Simulation summary

| Compound | Space group | Functional | Remark | Result |
|---|---|---|---|---|
| Rb2BaSc9Hf6N18 | P-31m | r²SCAN | - | energy relative to competing phases 30 meV per atom; density of states at the Fermi energy 0.08 per eV per atom |
| Cu2Si2O5 | P1 | r2SCAN+U+rVV10 | - | energy relative to competing phases 89 meV per atom |
| Cs5As3O10 | P41212 | r2SCAN+rVV10 | - | energy relative to competing phases -17 meV per atom |
| TaSe2Br2 | C2/m | r2SCAN+D4 | with spin-orbit coupling | energy relative to competing phases 53 meV per atom |
| Hf2GaAl | I41md | r²SCAN | - | energy relative to competing phases 38 meV per atom; density of states at the Fermi energy 0.43 per eV per atom |
| HgOS | P21 | r2SCAN+rVV10 | - | energy relative to competing phases 32 meV per atom |
| Sr3PtHf2O9 | P21/c | r²SCAN | - | energy relative to competing phases 1 meV per atom |
| Ba21OSe6S8F12 | P-31m | r²SCAN | - | energy relative to competing phases 30 meV per atom |